Simulation summary

Crystal  Symmetry  System  Theory  Remark  Result
HfO2  -  (001) film, about 10 Å thick, with S for the outermost O  HSE06@PBE  -  CBM depth below vacuum 3.54 eV
PtSnSe4  -  V(Pt)^0 center in a sheet, -2% in-plane biaxial strain, 36-atom supercell, referenced to the pure elements  LDA  doubtful: it includes the strain energy of another functional's geometry  formation energy 4.04 eV
trigonal Mo2ZrO8  P-3m1, #164  2D sheet, 2 ML  r²SCAN+D3(BJ)  -  ionisation energy 9.22 eV
hexagonal ZrSiC2  P6_3mc, #186  (10-10)-oriented surface, 11.5 Å thick film  MACE-MPA-0 (machine-learned potential)  -  surface energy 0.45 J m-2
Ru3Ir  Imm2  (100) surface, 6.7 Å film  PBEsol  -  surface energy 3.82 J m-2
tetragonal Ag3Pd  I4/mmm, #139  (100)-oriented surface, 8.2 Å thick film  PBEsol  doubtful: it includes the strain energy of another functional's geometry  surface energy 1.27 J m-2
Al2CS  R3m  neutral O interstitial, 28-atom cell  PBE+D3(BJ)  -  theoretical largest E_g near the Fermi energy 0.885 eV; theoretical HOMO-LUMO gap 0.885 eV
FeB-type ZrGe  -  (100)-oriented surface, 3.5 Å thick film  PBE  -  density of states within about 0.2 eV of the Fermi energy 0.838 states/eV per atom
rhombohedral Sr4Ba  R-3m, #166  Sr(i)^0 center, supercell of 35 atoms, under strontium-rich conditions  SevenNet-l3i5 (machine-learned potential)  -  formation energy 1.91 eV
trigonal GeSi4C  P3m1, #156  (11-20)-oriented surface, 7.2 Å thick film  LDA  -  WF 4.80 eV
monoclinic NbTa4HfN6  Cm, #8  -  SevenNet-0 (machine-learned potential)  doubtful: the cell and its end members may not have kept one structure  HfNb5N6–HfTa5N6 mixing energy (C2/m endmembers as reference) -4.640 meV/atom
tetragonal SnTa2GeO8  I-4, #82  -  PBE  doubtful: the cell and its end members may not have kept one structure  Sn3GeO8–Ta3GeO8 mixing energy (I-42m endmembers as reference) -68.31 meV/atom